| Crystal | Symmetry | System | Method | Remark | Result |
|---|---|---|---|---|---|
| Ag₈Sn₃ | C2/m, No. 12 | Ga(Sn) center (next to 11 Ag and 1 Sn), on 1 of 9 sublattice sites | vdW-DF | - | density of states within about 0.4 eV of the Fermi level 0.294 states/eV per atom |
| HfGe₃Si₂N₈ | C2/m, No. 12 | P(N) center (next to 1 Ge, 1 Hf and 2 Si), on 1 of 16 sublattice sites | r²SCAN | - | lattice constant a 11.06 Å; lattice constant b 5.832 Å; lattice constant c 5.840 Å; change in volume per atom 8.419 % |
| Ca₂ZnGa₄Al₃ | P4̄m2, No. 115 | Gaᵢ[0] center, supercell size: 30 atoms, reference: pure elements | PET-OMat-S (machine-learned potential) | - | formation energy 1.96 eV |
| YAl(001) surface | Cmcm, No. 63 | film thickness 4.4 Å | PBEsol | - | density of states within about 0.2 eV of the Fermi level 1.225 states/eV per atom |
| Cs2TaI6 | Fm-3m | (111) surface, 19.7 Å film | optPBE-vdW | - | work function 4.00 eV |
| BeZnS₂ | Cm, No. 8 | - | HSE06 | - | calculated band gap 3.89 eV |
| MgHgZn2Se4 | I-42m | I substituting for Se, 1 in 16 | N12 | doubtful: it includes the strain energy of another functional's geometry | substitution energy 1.33 eV |
| W₅RuIr₄(101) surface | P4/mmm, No. 123 | film thickness 10.9 Å | r²SCAN+D3(BJ)-ATM+SOC | - | work function 4.58 eV |